First-principles data

crystal, case, functional, remark, desorption energy (E_des) of the etch product [eV]
chlorinated m-HfO2(-111) with 9.2 Cl/nm², "reaction HfH2* + 2 Cl* → Hf vacancy + HfH2Cl2(g) at a top Hf atom (originally bonded to 4 O and 3 Cl), 1.31 nm² supercell", HSE06-D3(BJ)//r²SCAN+rVV10, not checked against measurements; includes the strain of a crowded layer; may include a rearrangement of the surface, 3.89
five-coordinate site of α-AlF3(01-12), "reaction Al(SCH3)2* + F* → Al vacancy + AlF(SCH3)2(g) at a top Al atom (originally bonded to 5 F), 1.92 nm² supercell", r²SCAN+rVV10, not checked against measurements; a state may be metastable, 5.31